Crystal  Space group  Case  Method  Remark  Substitution energy [eV]
Mg2B  C2/m, #12  C on the B site (CB), 1 in 18  HSE06 hybrid DFT  -  0.85
WMo2S5Te  P3m1, #156  Sb on the Te site (SbTe), 1 in 7  r2SCAN meta-GGA  doubtful: it includes the strain energy of another functional's geometry  0.92
CuAl2O4  Fd-3m  Re substituting for Al, 1 in 8  r2SCAN meta-GGA  doubtful  4.31
LaIrAl2  R3m, #160  Co on the Ir site (CoIr), 1 in 16  HSE06 hybrid DFT  -  2.35
Y5Si3  Fmmm  Ge substituting for Si (10-fold site), 1 in 12  HSE06 hybrid DFT  -  -0.41
Cd2Zn3O5  Imm2, #44  Al on the Zn site (AlZn) (site 1 of 2), 1 in 9  MACE-MPA-0 (machine-learned potential)  -  -3.58
CaAg2Sn  Pmmn, #59  Hf on the Ca site (HfCa), 1 in 8  SevenNet-0 (machine-learned potential)  -  1.06
Cd2InVAs4  I-4, #82  W on the vanadium site (W_V), 1 in 4  DFT (PBEsol)  -  1.00
Hf2Ge  I4/mcm, #140  Ga on the Ge site (GaGe), 1 in 8  SG4  -  0.77
ZrV4Mo  F-43m  Ta substituting for V, 1 in 16  MACE-MPA-0 (machine-learned potential)  -  0.30
3R-CuAlO2  -  Ga on the Al site (GaAl), 1 in 7  HSE06 hybrid DFT  doubtful: it includes the strain energy of another functional's geometry  3.18
TiN3Cl3  P-1, #2  I on the Cl site (ICl) (site 2 of 3), 1 in 12  r2SCAN+D3(BJ)  -  1.07
NbMo5Pt2  P-4m2  Zn substituting for Pt, 1 in 8  MACE-MPA-0 (machine-learned potential)  -  1.09
3R-NbSe2  R3m  Bi substituting for Se (site 1 of 2), 1 in 32  rVV10  -  1.56
ScInN2  R3m, #160  C on the N site (CN) (site 2 of 8), 1 in 24  r2SCAN+D3(BJ)-ATM  -  4.16
Ca3MoO6  R-3, #148  Ta on the Mo site (TaMo) (site 2 of 2), 1 in 4  r2SCAN+rVV10  -  -1.21